Simulation summary

optB88-vdW//rev-vdW-DF2 predicts that SiH3Cl adsorbed on Si-terminated CoSi2(111) precovered with 0.7 iPr-dad per nm² (1.49 nm² cell, iPr-dad: 1,4-diisopropyl-1,4-diazabutadiene) (remark: the same calculation in rev-vdW-DF2 missed its lab check on clean surfaces; the clean surface's cell may differ in width) has a change in adsorption energy from the clean surface (positive if weaker) of -0.13 eV.